Formula; Symmetry; Functional; Remark; Result
BeZnS2; Pmn21; PBEsol; -; bulk modulus 86 GPa
Sc2Ru3Ni; R-3m; r2SCAN; -; ρλ product along [001] 71.29 10⁻¹⁶ Ω m²
Ni5Au; P4/mmm; PET-OMat-S (machine-learned potential); -; "C44 97.33 GPa; Poisson's ratio νH in the Hill approximation 0.348; longitudinal sound speed in the polycrystalline material 4.898 km/s; aggregate shear-wave velocity VS 2.364 km/s; θD from the mean sound velocity 345.2 K"
Ga5AlN2Sb4; P3m1; rSCAN; doubtful: it includes the strain energy of another functional's geometry; E_f 0.10 eV/atom